crystal & symmetry & case & theory & remark & result & measured \\
\hline
rhombohedral strontium palladium fluoride SrPdF$_6$ & R$\bar{3}$m, #166 & - & PBEsol & doubtful & CBM effective mass 1.44 m0 & - \\
tetragonal rubidium potassium calcium arsenide RbKCa$_2$As$_2$ & P4mm, #99 & - & PBEsol & - & calculated VBM–CBM gap 1.3 eV & - \\
rhombohedral InAl$_5$N$_4$As$_2$ & R3, #146 & +0.8% biaxial strain in the (0001) plane & LDA & - & calculated VBM–CBM gap 0.7 eV & - \\
tetragonal ordered IrIn$_{0.2}$Al$_{0.8}$ & P4/mmm, #123 & - & HSE06 & - & density of states within about 0.2 eV of the Fermi energy 0.192 states/eV per atom & - \\
monoclinic potassium rubidium gold antimonide K$_3$RbAu$_2$Sb$_2$ & Pm, #6 & - & MACE-MPA-0 (machine-learned potential) & - & average volume per atom 36 Å³ per atom & - \\
orthorhombic lanthanum silver gold silicide La$_2$Ag$_3$AuSi$_4$ & C222, #21 & at 4.5 GPa & r2SCAN & - & average volume per atom 19 Å³ per atom & - \\
tetragonal Nb-In compound Nb$_5$In & P4/mmm, #123 & - & HSE06 & - & density of states within about 0.2 eV of the Fermi energy 0.638 states/eV per atom & - \\
trigonal tungsten titanium carbide WTiC & P$\bar{3}$m1, #164 & - & HSE06 & - & average volume per atom 12 Å³ per atom & - \\
orthorhombic Mg$_2$GeO$_4$ & Cmc2$_1$, #36 & - & PBEsol & - & static dielectric constant κ 20 & - \\
ScSb & P63/mmc & - & N12 & - & density of states within about 0.2 eV of the Fermi energy 0.272 states/eV per atom; mean carrier speed at the Fermi energy 5.217 10⁵ m/s & - \\
rhombohedral Nb-Cr-Mo compound Nb$_2$Cr$_3$Mo & R$\bar{3}$m, #166 & - & PBEsol & - & lowest zone-center optical phonon frequency (negative if imaginary) 158.2 1/cm & - \\
tetragonal RbMg$_4$SbBi$_2$ & P4/mmm, #123 & - & HLE17 & - & calculated minimum direct band gap 1.199 eV & - \\
orthorhombic La-Ru-Pd compound La$_2$RuPd & Amm2, #38 & - & OFR2 & - & density of states within about 0.2 eV of the Fermi energy 0.483 states/eV per atom; mean carrier speed at the Fermi energy 3.749 10⁵ m/s & - \\
Hf3TiZn4 & Im-3m & - & r2SCAN & - & ΔE$_f$ -0.2 eV/atom & - \\
Heusler ScCu$_2$In & - & - & rMS-RPBEl & - & density of states within about 0.2 eV of the Fermi energy 0.360 states/eV per atom; mean carrier speed at the Fermi energy 6.351 10⁵ m/s & - \\
MgZnS2 & R3m & - & CAM-B3LYP & doubtful: differences from other cells or methods may come from unequal k-meshes, smearings or other settings & calculated VBM–CBM gap 6.5 eV & - \\
hexagonal Ta-Cr compound Ta$_4$Cr$_3$ & P6/mmm, #191 & +3.6% uniaxial strain along [0001], other dimensions held & LDA & - & density of states within about 0.2 eV of the Fermi energy 0.851 states/eV per atom & - \\
rhombohedral Sc-Au-In compound Sc$_4$Au$_3$In & R$\bar{3}$m, #166 & +1% biaxial strain in the (10-10) plane & r2SCAN & - & average volume per atom 20 Å³ per atom & - \\
trigonal CaZnOS & P3m1, #156 & - & r2SCAN & - & frequency of the highest optical mode at Γ in the computed cell 540.1 1/cm & - \\
LiFeTi2O6 & R3 & - & PBEsol & not the ground state & magnetic moment 0.5 μ_B/atom & - \\
tetragonal manganese nickel copper nitride MnNi$_2$CuN & P4/mmm, #123 & - & HSE06 & not the ground state & density of states within about 0.2 eV of the Fermi energy 0.153 states/eV per atom; spin polarization P close to the Fermi level -29.63 %; largest atomic spin magnetic moment 3.662 Bohr magnetons & - \\
Cs3Rb3H3BrCl2 & Cm & - & LDA & - & calculated VBM–CBM gap 2.8 eV & - \\
double perovskite Sr$_2$AlNbO$_6$ & - & - & PBEsol & - & static dielectric constant κ 28 & static permittivity 19 (ceramic, at 8.3 GHz, sintered in oxygen) \\
TiVCr4 & F-43m & on the lattice of TiTaCr4 & r2SCAN & - & calculated VBM–CBM gap 0.0 eV & - \\